DFT results

MACE-MPA-0 (machine-learned potential) run on MoRhP (P-62m) finished: G_Hill = 98.60 GPa, VRH Young's modulus = 266.8 GPa, C11 = 431.8 GPa, C12 = 261.6 GPa, C13 = 234.7 GPa, C33 = 400.9 GPa
DFT-LDA run on RbLaSnBr6 (P312) (remark: doubtful) finished: average electron effective mass = 3.59 m_0
SCAN run on PtTiZr (P4/nmm) finished: density of states within about 0.2 eV of the Fermi energy = 0.568 states/eV per atom
r2SCAN meta-GGA run on sodium zinc arsenate (NaZnAsO4) (I-4), ε_[100] = +1%, uniaxial finished: lowest optical-branch frequency at the BZ center (negative for an imaginary mode) = 107.6 cm⁻¹, average high-frequency dielectric constant = 2.757, n_avg (long-wavelength limit, mean over directions) = 1.661